DFT results

crystal; theory; remark; result; lab value
β-Al0.25In0.25Ga1.5O3–β-Al0.75In0.5Ga0.75O3 heterointerface, (−201) orientation, at the in-plane lattice constant of β-Al0.25In0.25Ga1.5O3; a dielectric-dependent hybrid + SOC; this method failed a lab check: barrier for holes; valence band lineup (β-Al0.25In0.25Ga1.5O3 measured from β-Al0.75In0.5Ga0.75O3) -0.131 eV; -
C2/m Pt3Si(110) on R-3 ScCl3(0001); r²SCAN+rVV10 with HSE06 band edges; this method failed a lab check: a barrier's change between two metals on one substrate; "n-type SBH 1.21 eV; p-type SBH 3.95 eV"; -
BAs(110) covered by AgInO2(01-12); r²SCAN+rVV10; -; "ideal work of separation (W_sep) 1.39 J/m^2; d_min (film–substrate) 1.39 Å; interface dipole Δ -0.548 eV"; -
Al(100)/hexagonal ZnS(10-10) [4H polytype] stack, fit 4; r²SCAN+rVV10 with HSE06 band edges; this method failed a lab check: a barrier's change between two metals on one substrate; "n-type SBH 1.46 eV; p-type SBH 1.98 eV"; Al on ZnS: Schottky barrier for electrons = 0.8 eV (300 K, n-type)
CaF2(110) grown on GaP(110); r²SCAN+rVV10 with HSE06 band edges; -; "valence band lineup (CaF2 measured from GaP) -5.72 eV; conduction band lineup (CaF2 measured from GaP) 1.56 eV"; -
Hg0.6875Mg0.3125Te–CdTe heterointerface, (001) orientation, at the in-plane lattice constant of CdTe; HSE06 + SOC; -; "conduction band lineup (CdTe measured from Hg0.6875Mg0.3125Te) 0.574 eV; valence band lineup (Hg0.6875Mg0.3125Te measured from CdTe) 0.168 eV; calculated band gap E_g of Hg0.6875Mg0.3125Te 0.524 eV; calculated band gap E_g of CdTe 1.27 eV"; -
P-6m2 MoC(11-20) on R-3c Ga2O3(0001); r²SCAN+rVV10; -; "d_min (film–substrate) 2.09 Å; interface dipole Δ -0.375 eV"; -
Sr3SnO(100)/MgGeAs2(001) stack, fit 2; r²SCAN+rVV10 with HSE06 band edges; this method failed a lab check: a barrier's change between two metals on one substrate; "n-type SBH 0.984 eV; p-type SBH 0.529 eV"; -